According to HSE, the (100) surface of tetragonal Zr2Sb in I4/mmm, No. 139 (10.2 Å film) (remark: doubtful: it includes the strain energy of another functional's geometry) has a specific surface energy of 1.64 J m-2.

At the HSE level, P substituting for O (site 7 of 8) in LaCuW2O8 in P-1 (1 in 16) shows a unit-cell edge length a of 7.149 Å, a length of lattice vector b of 7.562 Å, a unit-cell edge length c of 7.660 Å, a ⟨d_NN⟩ at the dopant site of 2.166 Å and a ΔV/V (per-atom volumes) of 3.866 %.

According to r²SCAN, monoclinic Co8PdPtNi4 in Pm, No. 6 has a magnetic moment of 1.30 μB per atom.

According to HSE, the (10-10) surface of NiCu2 in P-3m1 (10.8 Å film) has a mean density of states in a window of roughly ±0.2 eV centred on E_F of 0.389 states/eV per atom.

At the BLYP level, orthorhombic Sr2Ni4Mg5Zn in Cmmm, No. 65 (remark: doubtful: the cell and its end members may not have kept one structure) shows an excess enthalpy over a mechanical mixture of P6/mmm SrNi2Zn3 and P6/mmm SrNi2Mg3 of -2.380 meV atom⁻¹.

According to r²SCAN, Va_Bi× in orthorhombic SrCuBiS3 in Cmcm, No. 63 (36-atom cell, from the pure elements) has an E_f of 2.74 eV.

According to r²SCAN, a (100) surface slab of KLiS (about 13 Å thick, with Rb for the outermost K) has a CBM depth below vacuum of 0.99 eV.

At the DFT-LDA level, the (110) surface of tetragonal RbK2H2F in I4/mmm, No. 139 (11.2 Å film) (remark: doubtful) shows a calculated E_gap of 3.57 eV.

According to GGA-PBEsol, a neutral B interstitial in CaMg2Cu2 in C2/m (45-atom cell, from the pure elements) has an E_f of 1.34 eV.

At the r²SCAN level, Lu_Ta in rhombohedral double perovskite Ba2BiTaO6 (1 in 4) shows a unit-cell edge length a of 6.090 Å, a unit-cell edge length c of 14.75 Å, a mean distance between the dopant and its 6 nearest neighbours of 2.158 Å and a ΔV/V (per-atom volumes) of 0.130 %.

At the r²SCAN level, the (11-20) surface of rhombohedral FrNbF6 in R-3, No. 148 (12.2 Å film) shows a calculated E_g (direct) of 5.986 eV.

According to GGA-PBEsol, FeSi4As3P in P1 has an excess enthalpy over a mechanical mixture of P1 FeSi4P4 and P1 FeSi4As4 of 11.08 meV atom⁻¹.